{"formula": "Ta6FeSb2", "sg": "P-62m", "xc": "PBEsol", "elastic tensor component C33 [GPa]": 269.4, "elastic tensor component C44 [GPa]": 74.30, "Poisson's ratio νH in the Hill approximation": 0.335, "longitudinal acoustic velocity (polycrystalline average) [km s⁻¹]": 4.505, "S-wave velocity of the polycrystalline material [km s⁻¹]": 2.242, "elastic Debye temperature θD [K]": 287.9}
{"formula": "La2P", "sg": "I4/mmm", "xc": "PBEsol", "elastic tensor component C33 [GPa]": 132.1, "elastic tensor component C44 [GPa]": 28.26, "Poisson's ratio νH in the Hill approximation": 0.271, "longitudinal acoustic velocity (polycrystalline average) [km s⁻¹]": 4.202, "S-wave velocity of the polycrystalline material [km s⁻¹]": 2.357, "elastic Debye temperature θD [K]": 261.4}
{"formula": "Ba₂Au₄InSi₃", "sg": "P4̄m2", "xc": "HSE06", "elastic tensor component C33 [GPa]": 109.3, "elastic tensor component C44 [GPa]": 41.03, "Poisson's ratio νH in the Hill approximation": 0.312, "longitudinal acoustic velocity (polycrystalline average) [km s⁻¹]": 3.626, "S-wave velocity of the polycrystalline material [km s⁻¹]": 1.895, "elastic Debye temperature θD [K]": 224.0}
{"formula": "BaInTe₂F", "sg": "P4/mmm", "xc": "r²SCAN", "elastic tensor component C33 [GPa]": 91.53, "elastic tensor component C44 [GPa]": 19.30, "Poisson's ratio νH in the Hill approximation": 0.299, "longitudinal acoustic velocity (polycrystalline average) [km s⁻¹]": 3.600, "S-wave velocity of the polycrystalline material [km s⁻¹]": 1.929, "elastic Debye temperature θD [K]": 206.0}
{"formula": "W₈Re", "sg": "I4/mmm", "case": "on the lattice of Nb8Re", "xc": "r²SCAN", "elastic tensor component C33 [GPa]": 395.2, "elastic tensor component C44 [GPa]": 113.1, "Poisson's ratio νH in the Hill approximation": 0.250, "longitudinal acoustic velocity (polycrystalline average) [km s⁻¹]": 4.578, "S-wave velocity of the polycrystalline material [km s⁻¹]": 2.644, "elastic Debye temperature θD [K]": 336.3}
{"formula": "Zr₃In₂Ga", "sg": "P4/mmm", "xc": "HSE06", "elastic tensor component C33 [GPa]": 169.4, "elastic tensor component C44 [GPa]": 84.84, "Poisson's ratio νH in the Hill approximation": 0.265, "longitudinal acoustic velocity (polycrystalline average) [km s⁻¹]": 4.903, "S-wave velocity of the polycrystalline material [km s⁻¹]": 2.771, "elastic Debye temperature θD [K]": 333.9}
{"formula": "Ti₃Ni₂Al", "sg": "P4/mmm", "xc": "PBEsol", "elastic tensor component C33 [GPa]": 194.4, "elastic tensor component C44 [GPa]": 64.35, "Poisson's ratio νH in the Hill approximation": 0.351, "longitudinal acoustic velocity (polycrystalline average) [km s⁻¹]": 6.032, "S-wave velocity of the polycrystalline material [km s⁻¹]": 2.887, "elastic Debye temperature θD [K]": 400.6}
{"formula": "BaAl2HfO6", "sg": "R-3", "xc": "r²SCAN", "elastic tensor component C33 [GPa]": 190.5, "elastic tensor component C44 [GPa]": 24.57, "Poisson's ratio νH in the Hill approximation": 0.293, "longitudinal acoustic velocity (polycrystalline average) [km s⁻¹]": 5.967, "S-wave velocity of the polycrystalline material [km s⁻¹]": 3.226, "elastic Debye temperature θD [K]": 441.9}
{"formula": "Zr₂Sn", "sg": "P6₃/mmc", "xc": "PBEsol", "elastic tensor component C33 [GPa]": 242.7, "elastic tensor component C44 [GPa]": 48.24, "Poisson's ratio νH in the Hill approximation": 0.284, "longitudinal acoustic velocity (polycrystalline average) [km s⁻¹]": 5.008, "S-wave velocity of the polycrystalline material [km s⁻¹]": 2.752, "elastic Debye temperature θD [K]": 328.9}
{"formula": "Ta₂AuNiCu₂In₂", "sg": "P4̄m2", "xc": "HSE06", "elastic tensor component C33 [GPa]": 197.2, "elastic tensor component C44 [GPa]": 82.58, "Poisson's ratio νH in the Hill approximation": 0.364, "longitudinal acoustic velocity (polycrystalline average) [km s⁻¹]": 4.255, "S-wave velocity of the polycrystalline material [km s⁻¹]": 1.967, "elastic Debye temperature θD [K]": 262.0}
{"formula": "ordered ZnS₀.₅Te₀.₅", "sg": "I4̄2d", "xc": "PBEsol", "elastic tensor component C33 [GPa]": 86.28, "elastic tensor component C44 [GPa]": 40.19, "Poisson's ratio νH in the Hill approximation": 0.300, "longitudinal acoustic velocity (polycrystalline average) [km s⁻¹]": 4.404, "S-wave velocity of the polycrystalline material [km s⁻¹]": 2.354, "elastic Debye temperature θD [K]": 274.5}
{"formula": "MnPd₃", "sg": "P6₃/mmc", "xc": "r²SCAN", "elastic tensor component C33 [GPa]": 254.6, "elastic tensor component C44 [GPa]": 37.70, "maximum local spin moment [μ_B]": 4.292, "Poisson's ratio νH in the Hill approximation": 0.370, "longitudinal acoustic velocity (polycrystalline average) [km s⁻¹]": 4.617, "S-wave velocity of the polycrystalline material [km s⁻¹]": 2.099, "experimental value": "MnPd3 (long-period Cu3Au-type superlattice, I4/mmm): ordered moment = 4.1 μB (powder, for Mn, neutron diffraction)"}
{"formula": "Ba2MgSe2F2", "sg": "P-4m2", "xc": "PBEsol", "elastic tensor component C33 [GPa]": 64.38, "elastic tensor component C44 [GPa]": 31.72, "Poisson's ratio νH in the Hill approximation": 0.280, "longitudinal acoustic velocity (polycrystalline average) [km s⁻¹]": 4.115, "S-wave velocity of the polycrystalline material [km s⁻¹]": 2.273, "elastic Debye temperature θD [K]": 261.8}
{"formula": "Ta₂Co₃Si", "sg": "P6₃/mmc", "xc": "PBEsol", "elastic tensor component C33 [GPa]": 496.3, "elastic tensor component C44 [GPa]": 103.1, "Poisson's ratio νH in the Hill approximation": 0.283, "longitudinal acoustic velocity (polycrystalline average) [km s⁻¹]": 5.958, "S-wave velocity of the polycrystalline material [km s⁻¹]": 3.279, "elastic Debye temperature θD [K]": 470.4}
{"formula": "Zr₄PtIn₃", "sg": "P4/mmm", "xc": "PBEsol", "elastic tensor component C33 [GPa]": 162.8, "elastic tensor component C44 [GPa]": 82.85, "Poisson's ratio νH in the Hill approximation": 0.298, "longitudinal acoustic velocity (polycrystalline average) [km s⁻¹]": 4.458, "S-wave velocity of the polycrystalline material [km s⁻¹]": 2.390, "elastic Debye temperature θD [K]": 290.9}
{"formula": "ordered Sr₀.₈Ba₀.₂O", "sg": "I4/m", "xc": "r²SCAN", "elastic tensor component C33 [GPa]": 168.7, "elastic tensor component C44 [GPa]": 49.41, "Poisson's ratio νH in the Hill approximation": 0.249, "longitudinal acoustic velocity (polycrystalline average) [km s⁻¹]": 5.540, "S-wave velocity of the polycrystalline material [km s⁻¹]": 3.203, "elastic Debye temperature θD [K]": 403.4}